Computed values

gaseous CHBrI2 (name: bromodiiodomethane) was studied in B2GP-PLYP-D3(BJ)//ωB97X-D3(BJ) (remark: not checked against measurements), where its first adiabatic ionization energy (cation relaxes to a rearranged structure) equals 9.06 eV, its E(neutral) − E(anion) with both at the neutral equilibrium geometry equals 0.72 eV, its electron affinity E(optimized neutral) − E(optimized anion) equals 1.42 eV and its anion VDE equals 2.42 eV.
Within r2SCAN ΔSCF on r2SCAN+rVV10 geometries, a C atom (bonded to H, 2 C and Ir; one of 6 alike) of intact adsorbed (1,3-cyclohexadiene)(methylcyclopentadienyl)iridium on clean Ir(111) (θ = 0.98 nm⁻²) (remark: not checked against measurements; partly dissociated, with a bond stretched by over 18%) is found to have a core-level C 1s binding-energy shift (relative to C bonded to H, 2 C and Ir in gaseous Ir(MeCp)(chd), 1.44, 1.52 and 2.13 Å from its heavy neighbours, after adding the adsorbate-free surface's work function) of 0.58 eV, an initial-state part of the C 1s shift (relative to C bonded to H, 2 C and Ir in gaseous Ir(MeCp)(chd), 1.44, 1.52 and 2.13 Å from its heavy neighbours, after adding the adsorbate-free surface's work function) of 2.60 eV and a final-state (screening) part of the C 1s shift (relative to C bonded to H, 2 C and Ir in gaseous Ir(MeCp)(chd), 1.44, 1.52 and 2.13 Å from its heavy neighbours, after adding the adsorbate-free surface's work function) of -2.02 eV.
Within CCSD(T)//ωB97X-D3(BJ), the gas-phase ion-pair formation e⁻ + SnH(OMe)2 → SnH(OMe)⁻ + OCH3⁺ (rearranged) + e⁻ (remark: not checked against measurements) is found to have a thermodynamic threshold energy at 0 K of 8.04 eV.
Within DFT-PBEsol, single-layer In2S3 with an α-In2Se3-type structure (biaxial strain ε = +4%, relaxation started from a polar configuration, tetrahedrally coordinated metal below and octahedrally coordinated metal above) (remark: not checked against measurements) is found to have a valence band edge Ev relative to the vacuum above the top surface of -7.060 eV and an EC − E_vac,top of -6.165 eV.
Within DFT-HSE06, Fe-doped wurtzite GaN with Fe on 25% of cation sites (zero stress, single Ga36Fe12N48 SQS, monodomain state) (remark: the same calculation in r2SCAN+rVV10 missed its lab check; an electronic state is unsure) is found to have a 33 component of the piezoelectric strain tensor d of 3.2 pm/V, a 31 component of the piezoelectric strain tensor d of -1.6 pm/V, a 15 component of the piezoelectric strain tensor d of -2.5 pm/V and an effective piezoelectric coefficient d33,f of a clamped film along c of 2.21 pm/V.
A surface Al atom (bonded to 3 O, and to Cl of the adsorbate; 0.4 Å above the adsorbate-free surface's top heavy atom; one of 2 alike) beside the adsorbed product of the step HfCl3* → HfCl2* + Cl* (earlier: HfCl4 dissociates at its bond to Cl) on bare alpha-Al2O3 (0001) (θ = 0.73 nm⁻²) was studied in PBEsol ΔSCF on r2SCAN+rVV10 geometries (remark: its lab check passed, but had no case like this; the product may have lower forms), where its Al 2p3/2 BE shift from the substrate signal equals 0.49 eV.
dissociative ionization of gas-phase ICN by electron impact to give CI⁺ + N + 2e⁻ (parent molecule: cyanogen iodide) was studied in B2GP-PLYP-D3(BJ)//ωB97X-D3(BJ) (remark: this method's mean absolute error is over its lab check's limit), where its thermodynamic threshold energy at 0 K equals 16.78 eV.
a single gas-phase pair of neutral As and Lu atoms (state: lowest found, energy reference: free atoms) was studied in scalar-relativistic ωB97M-V (remark: not checked against measurements), where its potential energy of interaction with the atoms 0.35 Å apart equals 8150.9 eV, its potential energy of interaction with the atoms 0.4 Å apart equals 5504.6 eV, its potential energy of interaction with the atoms 0.45 Å apart equals 3856.3 eV, its potential energy of interaction with the atoms 0.5 Å apart equals 2773.8 eV, its potential energy of interaction with the atoms 0.6 Å apart equals 1484.0 eV and its potential energy of interaction with the atoms 0.7 Å apart equals 814.4 eV.
Within scalar-relativistic MP2, an isolated pair of neutral H and Hg atoms (lowest electronic state found, relative to the separate atoms) (remark: not checked against measurements) is found to have a potential energy of interaction with the atoms 0.7 Å apart of 45.06 eV, a potential energy of interaction with the atoms 0.8 Å apart of 26.73 eV, a potential energy of interaction with the atoms 0.9 Å apart of 15.96 eV, a potential energy of interaction with the atoms 1 Å apart of 9.442 eV, a potential energy of interaction with the atoms 1.1 Å apart of 5.437 eV and a potential energy of interaction with the atoms 1.2 Å apart of 2.981 eV.
Within r2SCAN+rVV10, the reaction CoCp(CO)2 → CoC7H5O2* (in which the surface's Si-N bond parts; CoCp(CO)2 = dicarbonyl(cyclopentadienyl)cobalt) on amorphous Si3N4 surface with 4.3 NH2 nm⁻² and 4.3 NH nm⁻² (1.16 nm² periodic slab model) (remark: one patch of a glass that a learned potential made; the slab has a lower form) is found to have a Bader charge of the reacting Si atom at the transition state of 3.15 e, a Bader charge of the reacting N atom at the transition state of -1.69 e, a Bader charge of the reacting C atom at the transition state of 0.92 e and a Bader charge of the reacting O atom at the transition state of -1.26 e.
Within r2SCAN+rVV10, the reaction Ge2H6(g) → GeH3* + GeH3* (dissociative adsorption; GeH3 goes to the Ge atom and GeH3 to the Si atom) at the two atoms of one dimer (bare Ge and bare Si) on otherwise H-covered Ge(001)-2×1 (2.56 nm² cell) (remark: not checked against measurements; other bonds change too; the product isn't quite the equation's) is found to have a reaction energy ΔE, separated reactants → product of -1.02 eV.
Within r2SCAN+rVV10//rev-vdW-DF2, the surface reaction Al(CH3)3(ads) + MoO2Cl2(ads) → Al(CH3)3Cl(ads) + MoO2Cl(ads) on Mo(321) (remark: this method puts whole depositions too far uphill) is found to have a reaction energy relative to isolated adsorbed species, without coadsorbate interactions of 0.79 eV.